A neutral Sb-on-In antisite (site 2 of 3) in In5AlSb6 (P-4m2) (24-atom cell, from the pure elements) was studied in PET-OMAD-S (machine-learned potential), where its formation energy equals 1.1 eV.

Within DFT-r2SCAN, a (10-10) film of BaGa5 (about 8 Å thick, with Al for the outermost Ga) is found to have a WF of 4.1 eV.

The (110) facet of cubic PtNiAl₂ (Fm3̄m, No. 225) (10.5-Å-thick slab) was studied in DFT-PBEsol, where its electronic density of states near the Fermi level (within about 0.2 eV) equals 0.462 states/eV per atom.

The neutral Mn_{Al} defect (11-fold site) in rhombohedral MnPt₂Al₄ (R3̄m, No. 166) (28 atoms/cell) was studied in DFT-PBEsol, where its electronic density of states near the Fermi level (within about 0.4 eV) equals 0.573 states/eV per atom, its degree of spin polarisation around EF equals -54.20 %, its net magnetic moment of the simulation cell (spin only) equals 12.99 Bohr magnetons and its maximum site-projected spin moment equals 3.518 Bohr magnetons.

Within PET-OMat-S (machine-learned potential), cubic PuGa₂ (Fd3̄m, No. 227) is found to have a Hill shear modulus of 33.78 GPa, a Young's modulus E in the Hill approximation of 85.95 GPa, a single-crystal elastic constant C11 of 121.9 GPa, a single-crystal elastic constant C12 of 33.34 GPa, a single-crystal elastic constant C44 of 28.15 GPa and a highest Gamma-point phonon wavenumber of the calculated cell of 245.4 cm⁻¹.

B3PAsSb (Cm) was studied in HISS+SOC, where its theoretical band gap Eg equals 1.5 eV.

Within BEEF-vdW, a (110) slab of Sr₄RhAg₂ (approximately 13 Å thick, indexed in the ordered unit cell, with Ba on the outermost Sr sites) is found to have a WF of 2.6 eV.

Within DFT-HSE06, the Zn_{Pt} defect in tetragonal Ti₂Pt₂Pd (P4/mbm, No. 127) (1 out of 12) is found to have a ΔE_sub of 1.8 eV.

Within DFT-r2SCAN, monoclinic La₈Ag₂Al (C2/m, No. 12) is found to have an E_form of -0.2 eV atom⁻¹.

Within MS-B86bl, monoclinic Hf₃Zr₃B₃N₂ (Cm, No. 8) (remark: doubtful: it includes the strain energy of another functional's geometry) is found to have a ΔE_mix vs. C2/m Zr₆B₃N₂ and C2/m Hf₆B₃N₂ of 3.013 meV/atom.

Within DFT-PBEsol, the (101) facet of tetragonal Mn₂FeB₂ (P4/mbm, No. 127) (7.7-Å-thick slab) is found to have a surface energy per unit area of 3.5 J/m2.

The neutral V_{Mn} defect (site 2 of 3) in rhombohedral Mn₃WO₆ (R3, No. 146) (40-atom simulation cell, with respect to the elemental phases) was studied in DFT-r2SCAN, where its formation energy equals 2.3 eV.

Within DFT-PBEsol, the Fe_{Ga} defect in tetragonal AuGa₂Se₄ (P4̄2m, No. 111) (1 out of 8) is found to have an electronic density of states near the Fermi level (within about 0.4 eV) of 0.388 states/eV per atom.

Tl7InTe4 (P3m1) was studied in DFT-r2SCAN, where its V/N equals 36 Å3/atom.

Within MGGAC, orthorhombic HfRhAs (Pnma, No. 62) (remark: doubtful) is found to have an electronic density of states near the Fermi level (within about 0.4 eV) of 0.215 states/eV per atom.

Within HISS, Al6C3N2 (R-3m) is found to have a theoretical maximum bandgap in the neighbourhood of the Fermi energy of 0.805 eV and a theoretical energy gap between occupied and unoccupied states of 0.805 eV.

A Bi atom occupying an Al lattice site (6-fold site) in δ-Al₃Ni₂ (1 in every 18 substituted) was studied in DFT-r2SCAN, where its lattice parameter along the a axis equals 4.055 angstrom, its lattice constant c equals 4.891 angstrom, its mean distance between the dopant and its 6 nearest neighbours equals 2.529 angstrom and its relative change in volume per atom equals 3.110 %.

Within MS-PBEl, tetragonal RhPt₅ (P4/mmm, No. 123) is found to have an electronic density of states near the Fermi level (within about 0.4 eV) of 1.473 states/eV per atom.

The Ta_{Zr} defect in orthorhombic ZrSnSe₄ (Pmn2₁, No. 31) (1 out of 4) was studied in r2SCAN+D3(BJ), where its ΔE_sub equals 1.6 eV.

The neutral Si_{Mo} defect in orthorhombic Ta₃MoSi₂ (Fmm2, No. 42) (36 atoms/cell) was studied in DFT-PBEsol, where its electronic density of states near the Fermi level (within about 0.4 eV) equals 0.657 states/eV per atom.

Ir substituting for Au (next to 10 Au and 2 Sn) in Au5Sn (R32) (1 in 20) was studied in DFT-HSE06 (remark: doubtful), where its ΔE_sub equals 1.1 eV.

The neutral P_{Ag} defect in a sheet of Ag₂CdP₂S₆ (33 atoms/cell) was studied in DFT-r2SCAN, where its theoretical maximum bandgap in the neighbourhood of the Fermi energy equals 1.316 eV and its theoretical energy gap between occupied and unoccupied states equals 1.316 eV.

Within r2SCAN+D4, the neutral V_{Fr} defect in cubic Fr₂NaTlF₆ (Fm3̄m, No. 225) (40 atoms/cell) (remark: doubtful: the cell's symmetry or starting geometry may have kept it from a lower structure) is found to have a maximum site-projected spin moment of 0.041 Bohr magnetons.

Cr substituting for Nb in TaNbC2 (P-6m2) (1 in 8) was studied in DFT (LDA), where its electronic density of states near the Fermi level (within about 0.4 eV) equals 0.446 states/eV per atom, its degree of spin polarisation around EF equals 4.13 % and its maximum site-projected spin moment equals 0.985 Bohr magnetons.